AgIn2AsSe2 (I-4m2), (100) surface, 4.3 Å film | HSE06 hybrid DFT | electron affinity (EA) 3.98 eV
ordered CdSe0.5Te0.5(100) slab (P4/nmm, no. 129), 4.2-Å-thick slab | r2SCAN+D4 | electron affinity (EA) 3.99 eV
MgPb3S3Se (Cm), (010) surface, 6.1 Å film | DFT (PBEsol) | electron affinity (EA) 4.15 eV
ordered HfSe1.2Te0.8, free-standing 2D crystal | BEEF-vdW | electron affinity (EA) 5.02 eV